At the HSE06 level, V_O near the SiO₂/relaxed Si₀.₅Ge₀.₅(001) interface (3.1 Å into the amorphous SiO2 from interface 1, at a site bonded to 2 Si) (remark: one site in one model; one charge is only metastable; this method missed its lab check; includes rebonding) shows a ΔQ (+1/0) of 12.3 amu^½ Å.
At the rev-vdW-DF2 level, the band of the Ru-C stretch of CH bonded to two C and Ru (one mode per cell) at the reacting site before the step O-Ru(C5H5)* + H2O → O-Ru(OH)* + CpH (earlier: RuCp2 binds at O-H and loses Cp as CpH) on SiO₂(101) (α-cristobalite, 4.9 single silanols/nm²) (1.6 nm² cell) (remark: not checked against measurements; less sure, as it couples to atoms that were held) shows a per-cell infrared absorption intensity for light polarized normal to the surface of 0.4 km/mol.